Calculated properties

ZnO (zinc(II) oxide), vanadium substitutional on zinc, charge +1, spin 1, about C3v symmetry, nucleus: Zn with 4 O at 1.95 to 2.02 Å, 3.27 Å from the atom with the most spin, mean of 6 alike by HSE -> eQV_zz/h (⁶⁷Zn) 10.4 MHz, η_EFG 0.35, Voronoi atomic spin population ρ 0.003 electrons, s-projected spin magnetization within the atom's PAW sphere 0.001 electrons, integrated p spin density inside the atomic PAW sphere 0.001 electrons